Formula	Symmetry	System	Functional	Remark	Result	experimental value
Hg2SiS4	I-4, tetragonal	-	HSE06 hybrid DFT	-	computed widest band gap in the vicinity of the Fermi level 2.328 eV; computed HOMO-LUMO gap 2.328 eV	-
(110)-oriented Heusler ZrNi2Ga surface	-	6.4 Å thin film	BEEF-vdW	-	work function 4.06 eV	-
Sr2PtZn7	C222	-	r2SCAN+rVV10	doubtful	D(E) averaged from about 0.4 eV below to about 0.4 eV above EF 0.419 states/eV per atom	-
CuAu2Te4	C2/m, monoclinic	-	DFT (PBEsol)	without LO-TO splitting	highest optical phonon frequency at Γ 168 cm⁻¹	-
KLiO	Cmce	(001) surface, 6.4 Å film	WC	-	CBM depth below vacuum 1.35 eV	-
Ti2NAs	P6_3/mmc, hexagonal	neutral nitrogen monovacancy (V_{N}), 32 atoms per supercell	r2SCAN meta-GGA	-	mean outward displacement of first-shell atoms from the defect site 0.075 Å; largest displacement of a host atom 0.075 Å	-
Cu2TeBr6	R-3, rhombohedral	neutral bromine monovacancy (V_{Br}), 36 atoms per supercell	mTASK	-	total spin moment per cell 1 μ_B; maximum atom-resolved spin moment 0.341 μ_B	-
(0001)-oriented D024 ZrPt3 surface	P6_3/mmc, hexagonal	6.9 Å thin film	HSE06 hybrid DFT	-	D(E) averaged from about 0.2 eV below to about 0.2 eV above EF 0.491 states/eV per atom	-
La6AlTe2	P-62m	(10-10) surface, 22.4 Å film	MS-PBEl	doubtful: it includes the strain energy of another functional's geometry	surface energy σ 0.60 J m⁻²	-
CdAl4Sb4S	R3m, rhombohedral	tellurium atom occupying an antimony lattice site (Te_{Sb}) (site 3 of 4), on 1 of 16 sublattice sites	HSE06 hybrid DFT	-	computed widest band gap in the vicinity of the Fermi level 1.280 eV; computed HOMO-LUMO gap 0.000 eV	-
In2Ga3P4Sb	P1	neutral In vacancy (site 1 of 2), 30-atom cell	r2SCAN meta-GGA	-	computed HOMO-LUMO gap 0.000 eV	-
Au3Cu2Zn3	P-62m	-	DFT (PBEsol)	-	atomic volume 15.0 Å³ per atom	-
WSn3S5Se3	Cm, monoclinic	-	HSE06 hybrid DFT	-	D(E) averaged from about 0.4 eV below to about 0.4 eV above EF 0.327 states/eV per atom	-
ZrZnInAl	Pmmm, orthorhombic	magnesium atom occupying an indium lattice site (Mg_{In}), on 1 of 8 sublattice sites	WC	-	D(E) averaged from about 0.4 eV below to about 0.4 eV above EF 0.285 states/eV per atom	-
NbWAl10	P312	Hg substituting for Al (site 2 of 5), 1 in 40	DFT (PBEsol)	-	D(E) averaged from about 0.4 eV below to about 0.4 eV above EF 0.411 states/eV per atom	-
(110)-oriented Ti3Nb2Ru5 surface	P4/mmm, tetragonal	8.7 Å thin film	DFT-LDA	-	D(E) averaged from about 0.2 eV below to about 0.2 eV above EF 0.737 states/eV per atom	-
(11-20)-oriented ordered In0.25Al0.75As0.5Sb0.5 surface	R3m, rhombohedral	10.6 Å thin film	DFT (PBEsol)	-	CBM depth below vacuum 4.39 eV	-
Pt4Au3	R-3m, rhombohedral	-	r2SCAN meta-GGA	-	formation energy per atom 0.03 eV atom⁻¹	-
Zn2SeTe	Cm	(010) surface, 4.1 Å film	HSE06 hybrid DFT	-	computed Eg 3.32 eV	bulk ZnSe0.5Te0.5 (alloy, F-43m): band gap = 2.12 eV
(11-20)-oriented ε-Ni3N surface	-	9.1 Å thin film	r2SCAN+rVV10	-	D(E) averaged from about 0.2 eV below to about 0.2 eV above EF 0.665 states/eV per atom	-
Au7Al5	C2/m, monoclinic	silicon atom occupying an aluminum lattice site (Si_{Al}) (12-fold site), on 1 of 15 sublattice sites	r2SCAN+D3(BJ)-ATM	-	energy of substitution 1.06 eV	-
Cu2SiSe2S	Cmc2_1, orthorhombic	-	PET-OMAD-S (machine-learned potential)	-	polycrystalline shear modulus in the Voigt-Reuss-Hill approximation 31.16 GPa; modulus of elasticity (Hill average) 82.39 GPa; maximum phonon frequency at Γ (simulation cell) 435.0 cm⁻¹; mixing energy relative to Cu2SiS3 and Cu2SiSe3 in the Cmc21 structure 9.614 meV per atom; Poisson's ratio νH in the Hill approximation 0.322; longitudinal sound speed in the polycrystalline material 4.863 km s⁻¹	-
YScCu	P4/nmm, tetragonal	-	DFT (PBEsol)	-	D(E) averaged from about 0.4 eV below to about 0.4 eV above EF 1.130 states/eV per atom	-
Fe3Co8Ga5	R-3m	neutral Ga-on-Fe antisite (site 1 of 2), 48-atom cell, from the pure elements	r2SCAN+rVV10	doubtful: it includes the strain energy of another functional's geometry	formation energy 0.57 eV	-